First-principles data

Crystal, Space group, Case, Method, Density of states within about 0.2 eV of the Fermi level [states/eV per atom]
ZrNi2Si2, I4/mmm, "(100) surface, 9.3 Å film", HSE06, 0.454
Hf2CuGe, P21/m, "(010) surface, 5.6 Å film", SCAN+rVV10, 0.827
AuGa, Pnma, -, HSE06, 0.187
BiMg3Y4 (11-20), R-3m, 10.6 Å slab, HSE12s, 0.763